First-principles data

At the MACE-MPA-0 (machine-learned potential) level, BaSr2Ru3O9 (P4/mmm) (-1.6% biaxial strain in the (100) plane) shows an average volume per atom of 13 Å3/atom.
At the PBEsol level, Fe3 Ge2 Sn1 (P-6m2) (FM spin arrangement) shows an average volume per atom of 15 Å3/atom.
According to GFN1-xTB (tight binding), Pb2 Se1 Te1 (R-3m) (+1% biaxial strain parallel to (0001)) (remark: without LO-TO splitting) has a maximum zone-center phonon frequency (no LO-TO splitting) of 166 cm-1.
At the ADP (force field) level, fcc nickel (initial structure: fcc) shows a B<sub>0</sub> of 181 GPa. Measurements on it find a bulk modulus of 180 GPa (fcc, approximate value).
At the PET-MAD-S 1.6 (machine-learned potential) level, Mo1 N3 W2 (P3m1) shows a G<sub>H</sub> of 65.58 GPa, a Young's modulus (Voigt–Reuss–Hill average) of 181.0 GPa, a C<sub>11</sub> of 322.3 GPa, a C<sub>12</sub> of 132.4 GPa, a C<sub>13</sub> of 254.8 GPa and a C<sub>33</sub> of 579.7 GPa.
At the LAK level, cubic SnHfO<sub>3</sub> shows a hole eff. mass (directional harmonic avg.) of 0.435 m₀.
According to PBE+D3(BJ), Ge1 N3 P1 (Amm2) has an average volume per atom of 12 Å3/atom.
At the r²SCAN level, As2 B2 Ga1 P1 (P3m1) shows a lattice constant a of 3.536 Å, a lattice parameter c of 8.760 Å, a density of 4.766 g/cm3 and a mean nearest-neighbour distance of 2.077 Å.
At the SCAN level, Al2 Ta1 (P6/mmm) shows an average volume per atom of 16 Å3/atom.
At the PBE level, Al4 Cu3 Ni1 Ti4 (Pm) (+1.5% biaxial strain parallel to (001)) shows a lattice constant a of 5.049 Å, a b-axis length of 8.188 Å, a lattice parameter c of 4.962 Å, a density of 5.085 g/cm3, a mean nearest-neighbour distance of 2.567 Å and a minimum first-shell distance around Cu of 2.412 Å.
At the PBE+D3(BJ) level, Al2 Bi2 Ga2 S9 (Pbam) (remark: doubtful: it includes the strain energy of another functional's geometry) shows a ΔH<sub>f</sub> of -0.7 eV/atom.
According to r²SCAN, NiAu7 (Fm-3m) has an average volume per atom of 17 Å3/atom.